orthorhombic AgAu2Sn(110) surface (space group Cmcm), 10.2 Å film; optB86b-vdW (remark: doubtful); electron work function: 4.76 eV